- beta-silicon nitride (P6$_{3}$/m), Os-for-Si substitution, μ$_{tot}$(q = -4) = 2 μB, μ$_{tot}$(q = -5) = 1 μB, q = -4 in a metastable atomic configuration: HISS (remark: one charge is never the lowest (negative U); an unsure charge correction; such values missed their lab check) emission FWHM at 0 K for electron capture in charge state -4 0.53 eV, full width at half maximum of the emission band at 0 K for hole capture at charge -5 0.51 eV
- monoclinic hafnium oxide, interstitial Rh atom, net spin moment: 0 μB for charge +3, 1 μB for charge +2: DFT-HSE06 (remark: a lower electronic state was found; such values missed their lab check) emission FWHM at 0 K for electron capture in charge state +3 0.66 eV